Computed values

crystal; symmetry; theory; result
Ga(IO₃)₃; P6₃, no. 173; a search for surface states (r²SCAN); "theoretical in-gap extent of unoccupied surface states below the bulk CBM 0.00 eV; theoretical extension of filled surface states into the gap from the valence band edge 0.76 eV; theoretical total in-gap energy width of surface states 0.76 eV"
GdVF6; Fm-3m; r²SCAN+U; bulk modulus B 90 GPa